Computed values

crystal & space group & theory & formation energy [eV/atom] \\
\hline
iron gallium oxide (FeGa3O6) & Ia-3, #206 & r²SCAN+U & -2.0 \\
tungsten molybdenum sulfide (WMoS4) & Amm2, #38 & rev-vdW-DF2 & -0.9 \\
MgCo2S4 & Fd-3m & DFT (r2SCAN) & -0.8 \\
hafnium zirconium oxide (HfZr2O6) & P4_2/mnm, #136 & hybrid DFT (HSE06) & -3.6 \\
copper beryllium aluminum oxide (CuBe3AlO5) & R-3m, #166 & DFT (r2SCAN) & -2.7 \\
cobalt thallium arsenide (Co2TlAs2) & I4/mmm, #139 & DFT (r2SCAN) & -0.1 \\
IrIn20Sb19 & I-4 & r²SCAN+rVV10 & -0.1 \\
CuCoO2 & P63/mmc & DFT (r2SCAN) & -1.1 \\